PBE+D3 predicts that a neutral hydrogen interstitial (H_i) in hexagonal LiHg3 [P6_3/mmc, No. 194] (under +1.2% of biaxial strain in the (0001) plane, 24-atom cell, Hg-rich) (remark: doubtful: it includes the strain energy of another functional's geometry) has a formation energy of 1.39 eV.